First-principles data

MnCoPt2Ni2 (space group P2/m) / DFT (r2SCAN) / formation energy: -0.21 eV/atom